DFT results

crystal  space group  system  method  result
ScInO3  R3c  (01-12) surface  r2SCAN  γ_surf 1.34 J/m²
vaterite calcium carbonate (C2 model)  -  temperature: 300  Boltzmann equation in r2SCAN  average phonon linewidth-to-frequency ratio at 300 K from the Boltzmann transport equation with r2SCAN 16.90 %
Al1 O8 Te2 V1  P21/c  -  r2SCAN+D4  bulk modulus B0 52 GPa
cubic Laves phase LaRh2  -  -  isotropic Eliashberg theory in r2SCAN  superconducting critical temperature Tc from the isotropic Eliashberg equations 0.0 K